Computed values

With harmonic transition-state theory on optB88-vdW//rev-vdW-DF2, we obtain for the reaction IrCl(CO)3* + Al* → Ir(CO)3* + AlCl* on Ir(111) precovered with 11.6 Al per nm² (slab area 1.03 × 10⁻¹⁴ cm² per cell) (remark: the same calculation in rev-vdW-DF2 missed its lab check on clean surfaces' barriers; the surface itself rearranges; an adsorbed state may be short-lived; it may split as it lands; the layer rearranges into a higher form than its reference, and a lower one may exist; the barrier may be too high, as the path starts above the reactants' lowest state; the search may have missed a lower arrangement of the layer; the path may rise further; only an estimate, as no saddle converged; may be too fast, as any rise to the separated fragments isn't counted) a log10 of the forward rate constant in s⁻¹ (200 °C, per site at unit coverages) of -2.0, a log10 of the forward rate constant in s⁻¹ (300 °C, per site at unit coverages) of 0.6 and a log10 of the forward rate constant in s⁻¹ (400 °C, per site at unit coverages) of 2.4.

With harmonic transition-state theory on optB88-vdW//rev-vdW-DF2, we obtain for the reaction CHCCH(CH)O* → CHCHO* + CHC* on Rh(100) (remark: the same calculation in rev-vdW-DF2 missed its lab check on barriers) a log10 of the forward rate constant in s⁻¹ (200 °C) of 7.6, a log10 of the forward rate constant in s⁻¹ (300 °C) of 8.7, a log10 of the forward rate constant in s⁻¹ (400 °C) of 9.5 and a log10 of the backward rate constant in s⁻¹ (300 °C, per site at unit coverages) of -0.4.

With harmonic transition-state theory on rev-vdW-DF2, we obtain for the reaction Ru(cymene)(chd)* → Ru(cyclo[CH2CHCHCHCHCH])(cymene)* + H* on Ru(0001) precovered with 7.5 O per nm² (1.59 nm² cell, chd: 1,3-cyclohexadiene, cymene: p-cymene) (remark: this method missed its lab check on clean surfaces' barriers; includes a transfer of charge that depends on the cell, and is probably overstated; may be too fast, as any rise to the separated fragments isn't counted) a log10 of the forward rate constant in s⁻¹ (200 °C) of 9.3, a log10 of the forward rate constant in s⁻¹ (300 °C) of 9.9 and a log10 of the forward rate constant in s⁻¹ (400 °C) of 10.4.

With harmonic transition-state theory on r2SCAN+rVV10//rev-vdW-DF2, we obtain for the reaction Mo(N(CH3)2)4* → Mo(CH3NCH2)(N(CH3)2)3* + H* on Mo(110) precovered with 9.1 CO per nm² (1.75 nm² cell) (remark: the same calculation in rev-vdW-DF2 missed its lab check on clean surfaces' barriers; may be too fast, as any rise to the separated fragments isn't counted) a log10 of the forward rate constant in s⁻¹ (200 °C) of 10.9, a log10 of the forward rate constant in s⁻¹ (300 °C) of 11.3 and a log10 of the forward rate constant in s⁻¹ (400 °C) of 11.6.

With harmonic transition-state theory on rev-vdW-DF2, we obtain for PH2* dissociation to PH* + H* on the RuAl(110) surface exposing both Al and Ru (remark: this method missed its lab check on barriers; the saddle is mainly another motion than the bond's breaking) a log10 of the forward rate constant in s⁻¹ (200 °C) of 9.1, a log10 of the forward rate constant in s⁻¹ (300 °C) of 9.8, a log10 of the forward rate constant in s⁻¹ (400 °C) of 10.3 and a log10 of the backward rate constant in s⁻¹ (300 °C, per site at unit coverages) of 5.9.

Calculations on the reaction AlH(EtCp)* → Al(EtCp)* + H* on Al-terminated NiAl(100) with harmonic transition-state theory on RPBE//rev-vdW-DF2 (remark: an adsorbate's ring lies on the surface, and has nearly left its metal) yield a log10 of the forward rate constant in s⁻¹ (200 °C) of 7.4, a log10 of the forward rate constant in s⁻¹ (300 °C) of 8.4, a log10 of the forward rate constant in s⁻¹ (400 °C) of 9.2 and a log10 of the backward rate constant in s⁻¹ (300 °C, per site at unit coverages) of 7.9.